| compound | space group | functional | remark | top optical phonon [cm⁻¹] |
|---|---|---|---|---|
| Pt1 Se6 Ta2 | C2/m, No. 12 | rVV10 | without LO-TO splitting | 241 |
| Cu1 Mn1 Te3 Y1 | Cmcm, No. 63 | rVV10 | without LO-TO splitting | 196 |